Calculated properties

According to r2SCAN+rVV10 with HSE06 band edges, single-layer HfSe$_2$/TaC(100) (remark: this method failed a lab check: a barrier's change between two contacts, against spectra) has a barrier height Φ$_{Bn}$ of 0.193 eV and a barrier height Φ$_{Bp}$ of 0.943 eV.